First-principles data

rev-vdW-DF2 run on otherwise H-terminated Si(001)-2×1, band of the umbrella of GeH3 bonded to Si (mixed with the umbrella of GeH3 bonded to Ge; one mode per cell) at the reacting site after the step Ge2H6(g) → GeH3* + GeH3* (at neighbouring atoms of two dimers in one row (bare Si and bare Ge)), simulation cell of 2.4 nm² (remark: not checked against measurements; the product may have lower forms) finished: infrared intensity (per cell, field normal to the surface) = 160 km/mol
HSE06-D3(BJ)//r2SCAN+rVV10 run on hydroxylated bixbyite In2O3(111) with 3.4 bridging OH/nm², reaction O-H* + Sn(iPr)(NMe2)3 → O-Sn(iPr)(NMe2)2* + HNMe2 (first ligand exchange), surface supercell of 1.78 nm² (remark: r2SCAN+rVV10 missed its lab check on barriers) finished: activation barrier (from the adsorbed state) = 0.09 eV, transition-state energy (relative to the separated reactants) = -1.67 eV, reverse barrier (from the adsorbed products) = 0.02 eV, overall barrier (largest rise from any state to a later one, desorption included) = 0.79 eV
LAK on r2SCAN geometries run on a-InGaZnO4 (cooling rate 270 K/ps), In atom (bonded to 5 O; 3.46 Å from the defect) at an O vacancy holding one H (charge +1; as H on metal; the missing O was bonded to 2 In and 2 Zn; nearest metals Zn at 1.7 Å, Zn at 2.0 Å, In at 2.1 Å, In at 3.0 Å and In at 3.5 Å) (remark: such values missed their lab check, which had only other elements; a learned potential made the glass) finished: quadrupole coupling C_Q of ¹¹⁵In = -223 MHz
rev-vdW-DF2 run on Si in place of one Mo atom in the top plane of the Mo(100) surface finished: height of Si above the clean surface's top atoms = -0.09 Å, displacement of Si from the lattice site = 0.24 Å, distance from Si to the nearest Mo = 2.63 Å, Bader charge of Si = -0.49 e, largest displacement of a host atom = 0.24 Å
B2GP-PLYP-D3(BJ)//ωB97X-D3(BJ) run on gas-phase dissociation GeMe3(OiPr) → GeMe3 + OiPr (remark: not checked against measurements) finished: bond dissociation energy at 0 K = 4.15 eV
RPBE ΔSCF on r2SCAN+rVV10 geometries run on clean TiN(100), C atom (bonded to O and Mo, and to Ti of the surface) of intact adsorbed Mo(CO)6, adsorbate coverage of 0.86 per nm² (remark: not checked against measurements) finished: core-level C 1s binding-energy shift (relative to C bonded to O and Mo in gaseous hexacarbonylmolybdenum, after adding the adsorbate-free surface's work function) = -5.88 eV
scalar-relativistic r2SCAN run on Cu–Sn pair (neutral atoms, isolated), spin treatment: unrestricted, state: lowest found finished: net number of unpaired spins (2.2 Å apart) = 1
transition-state theory on r2SCAN+rVV10 (no better than guessing on published processes) run on bare TiN(100) vs. amorphous SiO2 (4.1 OH nm⁻²), initial uptake of tricarbonyl(1,3-cyclohexadiene)ruthenium after the inhibitor acetylacetone (enol) (100 Pa; a layer with a one-molecule gap in each cell wherever it stays), gas-phase precursor at a pressure of 10 Pa (remark: this method missed its lab check on sticking probabilities; first steps on ideal surfaces, not a film's selectivity; one patch of a glass that a learned potential made; the limits are for a further step that takes 1 s or no time; the slab has a lower form; this approach missed its lab check on selectivity; uptake on SiO2 may be too low; uptake on TiN(100) may be too low) finished: lower limit of log10 of the uptake rate on TiN(100) over that on SiO2 (150 °C) = -17.9, lower limit of log10 of the uptake rate on TiN(100) over that on SiO2 (250 °C) = -14.5, lower limit of log10 of the uptake rate on TiN(100) over that on SiO2 (350 °C) = -12.2, upper limit of log10 of the uptake rate on TiN(100) over that on SiO2 (150 °C) = -10.1, upper limit of log10 of the uptake rate on TiN(100) over that on SiO2 (250 °C) = -5.8, upper limit of log10 of the uptake rate on TiN(100) over that on SiO2 (350 °C) = -5.1
DFT-PBEsol run on Li+V co-substituted rocksalt AlN (cation-site fractions: 16.7% Li, 16.7% V), fully relaxed Al32Li8V8N48 supercell, one special quasi-random structure (remark: not checked against measurements) finished: lattice constant a = 4.069 Å
r2SCAN-D4//ωB97X-D3(BJ) run on gas-phase protolysis Ni(CH2CHCH2)Cp + HCl → NiCpCl + CH3CHCH2 (remark: the same calculation in ωB97M-V missed its lab check on activation energies; a lower saddle may exist) finished: activation enthalpy at 298 K (from separated reactants, singlet path) = 62.2 kJ/mol
detailed balance with unit sticking on RPBE//rev-vdW-DF2 run on c-C(CH2)CHCHCHCH adsorbed on HfSi(210) with Si termination (cell axes b < c < a) (remark: the same calculation in rev-vdW-DF2 missed its lab check on binding energies) finished: log10 of the desorption rate constant in s⁻¹ (200 °C) = 6.4, log10 of the desorption rate constant in s⁻¹ (300 °C) = 8.5, log10 of the desorption rate constant in s⁻¹ (400 °C) = 10.0
ωB97M(2)//PBE0-D3(BJ) run on gas-phase reaction Te(SiMe3)2 + H2O → Te(SiMe3)(OH) + SiHMe3 (remark: not checked against measurements) finished: reaction enthalpy at 298 K = 140.8 kJ/mol
r2SCAN+rVV10//rev-vdW-DF2 run on adlayer of atomic Ru on Ru/Si-terminated CsCl-type RuSi(110), A = 0.97 nm² (remark: not checked against measurements; the surface itself rearranges; lies above a mixture of thinner and denser layers in rev-vdW-DF2) finished: mean formation energy per adsorbate (12.3 per nm², against Ru(s)) = 0.93 eV
r2SCAN+rVV10 run on SiMe3(NEt2) adsorbed on bare β-Mo2N(001), coverage 0.69 × 10¹⁴ cm⁻², molecular state (remark: the surface is metastable, as it has a lower form) finished: deformation energy of the surface = 0.16 eV, deformation energy of the adsorbate = 0.69 eV, interaction energy of the deformed adsorbate and surface = -2.24 eV, nonlocal dispersion term of the adsorption energy = -0.91 eV
scalar-relativistic MP2 run on Sb–Os pair (neutral atoms, isolated), lowest potential curve found, separated-atom asymptote set to zero (remark: not checked against measurements; lacks spin-orbit coupling, which matters here) finished: interaction energy (1.1 Å apart) = 194.4 eV, interaction energy (1.2 Å apart) = 125.3 eV, interaction energy (1.3 Å apart) = 80.80 eV, interaction energy (1.4 Å apart) = 51.25 eV, interaction energy (1.5 Å apart) = 32.16 eV, interaction energy (1.6 Å apart) = 19.45 eV
DFT-r2SCAN run on amorphous InGaZnO_x (In/Ga/Zn molar ratio 1/3/6), In atom (bonded to 6 O; 3.86 Å from the defect) at an O vacancy holding two H (charge +2; as one H on metal and a hydroxyl; the missing O was bonded to 1 In, 1 Ga and 2 Zn; nearest metals Ga at 1.9 Å, Zn at 2.0 Å, Zn at 2.2 Å, In at 3.1 Å and Ga at 3.5 Å) (remark: not checked against measurements; a learned potential made the glass; without the cell's charged background, about 0.2 eV higher per unit of positive charge; with the core hole its sign may differ) finished: initial-state In 1s binding-energy shift (relative to its element's mean in the defect-free film) = -0.07 eV, initial-state In 1s binding-energy shift (relative to the same atom without the defect) = -0.07 eV
r2SCAN+rVV10 run on methylated a-SiO2 representing SiOCH, with surface densities of 2.8 nm⁻² for Si-CH3 and 1.4 nm⁻² for OH, reaction O-H* + Ru(PhEt)(Et-chd) → O-Ru(Et-chd)(PhEt·H)* (Ru(PhEt)(Et-chd) = (1-ethyl-1,4-cyclohexadiene)(ethylbenzene)ruthenium), supercell area of 1.45 nm² (remark: one patch of a glass that a learned potential made; the slab may have a lower form) finished: Bader charge of the reacting O atom at the transition state = -1.46 e, Bader charge of the reacting H atom at the transition state = 0.45 e, Bader charge of the reacting Ru atom at the transition state = 0.77 e, Bader charge of the reacting C atom at the transition state = -0.16 e
PBE0-D3(BJ)/SMD//B3LYP-D4 with no outer waters run on complex-formation equilibrium Ru(C6H4O2)(H2O)4⁺ + C6H4O2²⁻ = Ru(C6H4O2)2(H2O)2⁻ + 2 H2O in aqueous medium, ligand, in any protonation state: catecholate (remark: the same calculation in ωB97M-V/SMD missed its lab check; the method's mean absolute error on like measurements is 8.8 log units) finished: log10 of the binding constant at 25 °C = 32.8
DFT-r2SCAN run on α-quartz GeO2, Y replacing Ge (YGe), energetically preferred configuration in each charge state (remark: not checked against measurements) finished: lowest principal value of the elastic dipole (positive if it expands the crystal) (charge -1, Fermi level at the valence band top) = 2.1 eV, middle principal value of the elastic dipole (positive if it expands the crystal) (charge -1, Fermi level at the valence band top) = 4.7 eV, highest principal value of the elastic dipole (positive if it expands the crystal) (charge -1, Fermi level at the valence band top) = 8.6 eV
DFT-HSE06 run on intermetallic Ti2Cu (space group I4/mmm, #139), r2SCAN-relaxed structure finished: product ρλ of resistivity and mean free path (constant mean free path, along a) = 15.4 ×10⁻¹⁶ Ω m², product ρλ of resistivity and mean free path (constant mean free path, along c) = 28.4 ×10⁻¹⁶ Ω m², product ρλ of resistivity and mean free path (constant mean free path, from the conductivity's mean over directions) = 18.2 ×10⁻¹⁶ Ω m²
rev-vdW-DF2 run on Al(CH3)Cl adsorbed on W(110) (remark: a bond is so stretched that an adsorbate may be little more than its pieces; some starts fell apart, so it may be short-lived) finished: shortest bond from adsorbate Al to surface W = 2.61 Å, shortest bond from adsorbate Cl to surface W = 2.55 Å, Al-C bond length within the adsorbate = 1.96 Å, C-H bond length within the adsorbate = 1.10 Å
DFT-HSE06 run on amorphous InGa3Zn2O8 capped with amorphous Al2O3, O atom (bonded to 4 Al at 1.80 to 2.07 Å; 4.6 Å into the amorphous Al2O3 from the interface) in a stack (remark: one small model of the interface) finished: intrinsic-atomic-orbital (IAO) charge of O (ground state) = -0.87 e
ωB97M-V/SMD//B3LYP-D4 run on aqueous cleavage of the Si-O bond of C8H24O4Si4 (SMILES C[Si]1(C)O[Si](C)(C)O[Si:1](C)(C)[O:2][Si](C)(C)O1, between its mapped atoms) by acid hydrolysis with H3O⁺, with 3 extra explicit water molecules and 1 M etchant, via a direct route with no adduct, other than the lowest route identified (remark: this method missed its lab check; probably too high, as the hydronium must stay beside the bond) finished: Gibbs energy barrier at 25 °C (largest rise from the reactants or any minimum reached first) = 99.1 kJ/mol
HSE06 (relaxed in HSE06) run on O_i in a-In-Zn-O (In:Zn = 2:1), at a site where it rests at charge 0 as a peroxide ion, with O bonded to In at 2.18 Å, In at 2.28 Å, In at 2.38 Å, In at 2.59 Å, and O bonded to In at 2.23 Å, In at 2.33 Å, In at 2.49 Å (remark: a learned potential made the glass; not checked against measurements, and a related check on crystals missed; the RPA puts such levels lower in energy; one site in one model) finished: transition level below conduction band (0/-2) = 0.69 eV
rev-vdW-DF2//PBE0-D3(BJ) run on the gas-phase reaction AlHCl2 → AlCl2 + H (remark: not checked against measurements) finished: reaction enthalpy at 298 K = 339.1 kJ/mol
r2SCAN+rVV10 run on slab model of the monoclinic Hf0.5Zr0.5O2 (011) surface (P21/c, free-standing, 7 cation layers), interleaved Hf and Zr atomic planes, adsorbate-free (remark: not checked against measurements) finished: mean bond length of O bound to 2 cations (at the face with the lower vacuum level) = 1.98 Å, mean Bader charge of O bound to 2 cations (at the face with the lower vacuum level) = -1.21 e, mean bond length of O bound to 3 cations (at the face with the lower vacuum level) = 2.13 Å, mean Bader charge of O bound to 3 cations (at the face with the lower vacuum level) = -1.32 e
DFT-r2SCAN run on N interstitial segregant at the (114)[1-10] symmetrical tilt grain boundary in C11b-type MoSi2, site of lowest segregation energy, one solute atom per 0.81 nm² finished: shortest N-Si distance from the solute = 1.74 Å, Bader charge of the N solute = -2.61 e, Voronoi volume of the N solute = 9.4 Å³
rev-vdW-DF2 run on the reaction Al(CH3CH(CH2)CH3)Cl2* → AlCl2* + CH3CH(CH2)CH3* on Al-terminated Al3Ti(110) (remark: this method puts whole depositions too far uphill) finished: reaction energy (each species adsorbed separately) = 0.36 eV
transition-state theory on HSE06-D3(BJ)//r2SCAN+rVV10 run on amorphous HfO2 with 6.7 OH per nm², reaction O-H* + Hf(MeCp)2Me(OMe) → O-Hf(MeCp)2Me* + MeOH (Hf(MeCp)2Me(OMe) = methoxo(methyl)bis(methylcyclopentadienyl)hafnium) at a full inhibitor layer of butanethiol (bound by BuSH + OH* → C4H9S* + H2O; 3.3 per nm²), less one molecule per cell,, 1.19 nm² cell, gas at 10 Pa (remark: not checked against measurements; one patch of a glass that a learned potential made; with estimated vibrations) finished: Arrhenius activation energy of the reaction from the adsorbed state (250 °C) = 0.40 eV, log10 of the rate constant of the reaction from the adsorbed state in s⁻¹ (250 °C) = 6.5, log10 of the reverse rate constant in s⁻¹ (250 °C) = 10.2, Arrhenius activation energy of desorption of the gaseous product (250 °C) = 0.46 eV, log10 of the rate constant of desorption of the gaseous product in s⁻¹ (250 °C) = 11.3, log10 of the reaction probability per collision (250 °C) = -3.6
r2SCAN+rVV10 run on one Na atom on free-standing monolayer GaSe with one Se vacancy in the upper face (remark: not checked against measurements) finished: barrier to pass through the sheet from where it lands (from above) = 2.95 eV, barrier to pass through the sheet from where it lands (from below) = 3.01 eV
B2GP-PLYP-D3(BJ)//ωB97X-D3(BJ) run on gaseous Pt(PF3)3, name: tris(trifluorophosphine)platinum (remark: not checked against measurements) finished: vertical ionization energy = 9.81 eV, adiabatic ionization energy = 8.48 eV, vertical electron affinity = 1.32 eV, adiabatic electron affinity = 1.72 eV, anion vertical detachment energy = 2.10 eV
r2SCAN ΔSCF on r2SCAN+rVV10 geometries run on clean rutile SnO2(110), Cl atom (in Cl3Hf; bonded to Hf) of the adsorbed product of the step HfCl4 → HfCl3* + Cl*, adsorbate coverage of 0.78 per nm² (remark: its lab check passed, but had no case like this; the product may have lower forms) finished: core-level Cl 2p3/2 binding energy (from the vacuum level of the adsorbate-free surface, calibrated to one measured line) = 205.17 eV